First-principles data

Within rev-vdW-DF2, CsRb2Au3SbAs (R3m) (remark: doubtful: it includes the strain energy of another functional's geometry) is found to have an energy of mixing from CsRb2Au3As2 and CsRb2Au3Sb2 in the R-3m structure of 2.910 meV/atom.